[r2SCAN meta-GGA] orthorhombic Pb5Ca in Cmmm, No. 65: density ρ = 9.78 g/cm^3, decomposition energy (negative if stable) = 50 meV atom⁻¹, cohesive energy per atom = 2.92 eV atom⁻¹, electronic density of states at the Fermi level N(EF) = 0.47 per eV per atom
[r2SCAN meta-GGA] CuAu-type InCuTe2: density ρ = 5.93 g/cm^3, decomposition energy (negative if stable) = -28 meV atom⁻¹, cohesive energy per atom = 3.07 eV atom⁻¹ [experiment: InCuTe2 (I-42d): cohesive energy 2.78 eV per atom (mass spectrometry); InCuTe2 (chalcopyrite, I-42d): density 6.1 g/cm³]